Calculations on the (010) surface of IrP2 (space group P21/c) (14.5 Å film) with HISS (remark: doubtful: it includes the strain energy of another functional's geometry) yield a surface energy of 2.11 J/m2.
Calculations on zirconium on the scandium site (Zr_Sc) in ScPtGa (space group No. 62) (substitution level 1/8) with DFT-r2SCAN yield a lattice constant b of 4.320 Å, a lattice constant c of 7.514 Å, a mean distance from the doped site to its 14 nearest neighbours of 3.039 Å and a change in volume per atom of 0.198 %.